formula; space group; theory; result
dolomite-type BaTi(BO3)2; -; HSE06 hybrid DFT; "computed least direct gap 4.36 eV; computed band gap with spin-orbit coupling 4.34 eV; density 4.16 g/cm³; energy above competing phases 1 meV/atom"
monoclinic AlV3O9; C2/c; r2SCAN+U; formation energy -2.5 eV per atom